(101) surface of α-cristobalite SiO₂ with 4.9 Q³ silanols/nm², band of the Hf-O stretch of O bonded to Al and Hf (mixed with the Al-O stretch of O bonded to Al and Hf; one mode per cell) at the reacting site after the step Al-O-H* + HfCl4 → Al-O-HfCl3* + HCl (earlier: AlMe3 monomer binds at O-H and loses Me as CH4, then H2O replaces the grafted group's Me with OH, releasing CH4 (twice)), cell area 1.6 nm² | DFT (PBEsol) (remark: not checked against measurements; the product may have lower forms) | integrated IR absorption intensity per cell, polarised along the surface normal 61 km/mol
otherwise H-terminated Si(001)-2×1, band of the antisymmetric Si-H stretch of SiH3 bonded to Si (mixed with the antisymmetric Si-H stretch of SiH3 bonded to C; one mode per cell) at the reacting site after the step Si2H6(g) → SiH3* + SiH3* (at the two atoms of one dimer (bare Si and bare C)), cell area 2.4 nm² | r²SCAN+rVV10 (remark: not checked against measurements; the product may have lower forms) | integrated IR absorption intensity per cell, polarised along the surface normal 1.1 km/mol